DFT results

Si2CGe(100) (#31), thickness t = 12.4 Å by DFT (PBE) => valence band maximum below the vacuum level 4.98 eV
HfO2 (P42/nmc), (100) surface, 8.8 Å film by MS2 => valence band maximum below the vacuum level 5.12 eV